[r²SCAN] Ga2 In2 Te9 Tl2 (space group P-4): heat of formation = -0.37 eV atom⁻¹
[HSE] Ga4 N3 (space group C2/m): heat of formation = -0.09 eV atom⁻¹
[r²SCAN] RhIrAl6 (space group P-6m2): heat of formation = -0.72 eV atom⁻¹
[r²SCAN] Cd1 Ge6 Te7 (space group R3): heat of formation = -0.07 eV atom⁻¹